Compound	Case	Method	Remark	Energy change of the surface reaction, each species adsorbed on its own [eV]
HBr* → Br* + H*, Al3Sc(111), Al/Sc-terminated, 8.6 Br·nm⁻² pre-adsorbed	periodic surface cell of 1.16 square nanometres	r²SCAN+rVV10//rev-vdW-DF2	not checked against measurements	-0.76